{"compound": "Ag2HgSnS2Se2", "space_group": "#42", "method": "GGA-PBEsol", "ΔE_f [eV per atom]": -0.22}